As₂Ba₃Cr₂O₅Sc₂ in I4/mmm, no. 139 | r2SCAN (remark: With all its spins parallel, the crystal lies 81 meV per spin above this order in r2SCAN, which is far more than in the model. So its spins don't follow the model, and none of these values can be relied on) | θCW 1180 K
IrMg₂Zn₃ in R-3m, no. 166, Ir-193 Mossbauer data | r2SCAN | Ir quadrupole splitting -1.13 mm/s | Vzz at the Ir nucleus -7.31 ×10²¹ V/m² | EFG asymmetry parameter η at the Ir site 0.00
cubic NbFeSb (110) with a rhombohedral LaSb₅O₁₂ (10-14) overlayer | r2SCAN+rVV10 | interface dipole Δ 1.17 eV
Ba₆Ge₂N in P2₁/c, no. 14 | r2SCAN shifted to the HSE06 gap | calculated onset energy in excess of the band gap Eg 0.10 eV | direct optical absorption onset E_onset at 10 μm⁻¹ 1.24 eV | absorption coefficient at 589 nm from direct transitions 58 per μm | limiting efficiency of a 0.5-micrometre-thick solar cell based on the direct absorption spectrum 26.2 %
As₂IrRuSr in I-4m2, no. 119 | r2SCAN | magnitude of CQ(Ru) 12.8 MHz | frequency of the uppermost Ru NQR line 3.84 MHz | Vzz at the Ir nucleus 12.9 ×10²¹ V/m² | EFG asymmetry parameter η at the Ir site 0.00 | magnitude of CQ(Ir) 255 MHz | frequency of the uppermost Ir NQR line 128 MHz
B₅O₁₂Tm₃ in Pmna, no. 53, substitutional carbon impurity at the oxygen site (C_O), 4g site at (0.25, 0.34, 0.25), under growth conditions most favorable to the defect | r2SCAN with HSE06 band edges (remark: further charges may be stable) | E_form at the VBM (q = +4) -3.23 eV | E_form at the VBM (q = +3) -1.23 eV
alpha-Al₂O₃, complex of a substitutional chlorine impurity at the oxygen site and a substitutional hafnium impurity at the aluminum site (Cl_O–Hf_Al) | r2SCAN (remark: Cl_O–Hf_Al(0) is lower with its parts further apart; the host may rearrange around Cl_O–Hf_Al(-2)) | (2−/0) charge transition level above the VBM 6.56 eV
OsGe2 in C2/m | r2SCAN | Vzz at the Os nucleus 22.8 ×10²¹ V/m² | EFG asymmetry parameter η at the Os site 0.67 | magnitude of CQ(Os) 474 MHz | frequency of the uppermost Os NQR line 254 MHz
ScCr2B4 in Immm | r2SCAN (remark: The state that began with all its spins parallel has moments of quite other sizes, and lies 99 meV per spin above this order in r2SCAN, which is far less than in the model. So its spins don't follow the model, and none of these values can be relied on) | θCW -878 K
C₁₃H₈BrN₃O in P-1, no. 2 | r2SCAN+rVV10 shifted to the HSE06 gap | Abbe value 12
Mo₂N₇Sr₅ in P-1, no. 2 | HSE06 with spin–orbit coupling | Seebeck coefficient at zero doping and T = 900 K -998 μV/K
tetragonal Si₃Ge (112) [diamond structure (110)]/tetragonal CuAlS₂ (110) heterointerface | r2SCAN+rVV10 with dielectric-dependent hybrid r2SCAN band edges (remark: not checked against measurements) | electron barrier from CuAlS₂ into Si₃Ge -0.96 eV